We ran LAK on HfZr₂Ti₃Nb₃Ga₃ in Cmm2 (remark: doubtful: it includes the strain energy of another functional's geometry) and found that its ΔH_mix relative to HfTiNbGa (P4mm) and ZrTiNbGa (P4mm) is 0.571 meV atom⁻¹.